| crystal | symmetry | system | theory | remark | result |
|---|---|---|---|---|---|
| Ti5CN4 | I4/m, #87 | - | DFT (PBE) | - | average DOS within approximately ±0.2 eV of the Fermi level 0.398 states/eV per atom |
| ZnPt3 | Pm-3m, #221 | on the lattice of Pt3Sn | DFT (PBE) | - | average DOS within approximately ±0.2 eV of the Fermi level 0.989 states/eV per atom; average electron speed at the Fermi level 3.990 10⁵ m/s; shear modulus (VRH average) 39.71 GPa; isotropic Young's modulus in the Voigt–Reuss–Hill (VRH) scheme 106.5 GPa; elastic stiffness constant C11 149.5 GPa; elastic stiffness constant C12 92.88 GPa |
| Zr2Te3 | R-3, #148 | +0.5% uniaxial strain along [0001] | DFT (PBE) | - | average DOS within approximately ±0.2 eV of the Fermi level 0.470 states/eV per atom |
| MoV2TaSe6 | R3, #146 | +0.75% biaxial strain in the (0001) plane | DFT (PBE) | doubtful | average DOS within approximately ±0.2 eV of the Fermi level 0.474 states/eV per atom; largest atomic spin magnetic moment 1.922 μ_B; strain energy 0.444 meV per atom; average in-plane stress (tensile positive) 0.535 GPa |
| NiPtCoFe | Pmmm, #47 | - | DFT (PBEsol) | - | average DOS within approximately ±0.2 eV of the Fermi level 0.715 states/eV per atom; average electron speed at the Fermi level 3.586 10⁵ m/s; spin polarization P close to the Fermi level -44.08 %; largest atomic spin magnetic moment 2.836 μ_B |
| SrTiSi2 | Pmc21 | at 8 GPa | MS2 | - | average DOS within approximately ±0.2 eV of the Fermi level 0.632 states/eV per atom |
| AlBAsSb | R3m, #160 | - | r2SCAN meta-GGA | - | average DOS within approximately ±0.2 eV of the Fermi level 0.135 states/eV per atom |
| ZrTa4C5 | R-3m | - | DFT (PBEsol) | - | average DOS within approximately ±0.2 eV of the Fermi level 0.279 states/eV per atom |
| θ-TaN | P-6m2 | +1% biaxial strain in the (0001) plane | r2SCAN meta-GGA | - | average DOS within approximately ±0.2 eV of the Fermi level 0.035 states/eV per atom |
| Ni2PdPt | C2/m, #12 | +1% uniaxial strain along [100] | DFT (PBEsol) | - | average DOS within approximately ±0.2 eV of the Fermi level 1.520 states/eV per atom; average electron speed at the Fermi level 2.573 10⁵ m/s; spin polarization P close to the Fermi level -68.65 %; largest atomic spin magnetic moment 0.783 μ_B; strain energy 1.205 meV per atom; σ (uniaxial, tension positive) 2.907 GPa |
| Heusler MnCo2Sb | Fm-3m | - | revPBE | doubtful | average DOS within approximately ±0.2 eV of the Fermi level 0.338 states/eV per atom; spin polarization P close to the Fermi level 27.04 % |
| PtVTe4 | P2/m, #10 | -3% biaxial strain in the (001) plane | DFT-LDA | - | average DOS within approximately ±0.2 eV of the Fermi level 0.611 states/eV per atom; spin polarization P close to the Fermi level 34.68 %; largest atomic spin magnetic moment 1.376 μ_B |
| WHfSe5 | I4mm, #107 | - | DFT (PBE) | - | average DOS within approximately ±0.2 eV of the Fermi level 0.588 states/eV per atom |
| W2MoV3Si3 | I4mm | - | MS2 | - | average DOS within approximately ±0.2 eV of the Fermi level 0.579 states/eV per atom |
| MoCrB8 | C2/m | - | TPSS | - | average DOS within approximately ±0.2 eV of the Fermi level 0.107 states/eV per atom |
| Ir2GeSi | P2_1, #4 | - | r2SCAN meta-GGA | doubtful | average DOS within approximately ±0.2 eV of the Fermi level 0.108 states/eV per atom |
| Mo2Nb | I4/mmm, #139 | - | DFT (PBE) | - | average DOS within approximately ±0.2 eV of the Fermi level 0.485 states/eV per atom; average electron speed at the Fermi level 7.601 10⁵ m/s; shear modulus (VRH average) 98.74 GPa; isotropic Young's modulus in the Voigt–Reuss–Hill (VRH) scheme 259.1 GPa; elastic stiffness constant C11 407.9 GPa; elastic stiffness constant C12 141.9 GPa |
| CuAl | Pm-3m, #221 | - | DFT (PBE) | - | average DOS within approximately ±0.2 eV of the Fermi level 0.344 states/eV per atom |
| B2 RhAl | Pm-3m | - | DFT-LDA | - | average DOS within approximately ±0.2 eV of the Fermi level 0.287 states/eV per atom; average electron speed at the Fermi level 5.551 10⁵ m/s |
| PtFe2Mn | Pmm2, #25 | -1.5% uniaxial strain along [010] | DFT-LDA | - | average DOS within approximately ±0.2 eV of the Fermi level 0.974 states/eV per atom; spin polarization P close to the Fermi level -7.75 %; largest atomic spin magnetic moment 3.173 μ_B |
| ZrLu2Ba | P-6m2, #187 | - | TPSS | - | average DOS within approximately ±0.2 eV of the Fermi level 1.144 states/eV per atom; average electron speed at the Fermi level 2.657 10⁵ m/s |
| Pt2GeSi | Pmc21 | - | DFT (PBEsol) | - | average DOS within approximately ±0.2 eV of the Fermi level 0.238 states/eV per atom |
| hexagonal close-packed rhenium | - | +3% biaxial strain in the (11-20) plane | DFT-LDA | - | average DOS within approximately ±0.2 eV of the Fermi level 0.813 states/eV per atom; strain energy 55.12 meV per atom; average in-plane stress (tensile positive) 20.30 GPa |
| L12 scandium trialuminide | - | - | r2SCAN meta-GGA | - | average DOS within approximately ±0.2 eV of the Fermi level 0.301 states/eV per atom; average electron speed at the Fermi level 7.841 10⁵ m/s |